We ran HSE06 hybrid DFT on Mg5Cd3S8 (P-4) and found that its calculated largest energy gap near the Fermi level is 3.517 eV and its calculated E_gap (HOMO-LUMO) is 3.517 eV.
When W_Cr^{0} in WCr4 (I4/m) (25-atom cell, W-rich) is calculated with r²SCAN-L (remark: doubtful: it includes the strain energy of another functional's geometry), the defect formation energy is 0.47 eV.
When the (010) surface of CoCrP2 (Pmc21) (11.5 Å film) is calculated with v2-sregTM, the work function is 4.29 eV.
When Nb2MnSi2(100) (P4/mbm) (9.5 Å film) is calculated with r²SCAN+rVV10 (remark: not the ground state; doubtful: it includes the strain energy of another functional's geometry), the E_surf is 2.95 J/m^2.
We ran HSE06 hybrid DFT on La3In2Ga2(001) (C2/m) (7.8 Å film) and found that its density of states within about 0.2 eV of the Fermi energy is 0.728 states/eV per atom.
When Ge2SbSe3 (P-1) is calculated with HSE06 hybrid DFT, the density of states within about 0.4 eV of the Fermi energy is 0.185 states/eV per atom.
When Ta_Mo in zirconium molybdate (C2/c) (1 in 8) is calculated with HSE06 hybrid DFT, the substitution energy E_sub is -0.69 eV.
When Pd_Au in NiAu3As8 (R-3) (16.7% Pd) is calculated with HSE06 hybrid DFT, the density of states within about 0.4 eV of the Fermi energy is 0.339 states/eV per atom.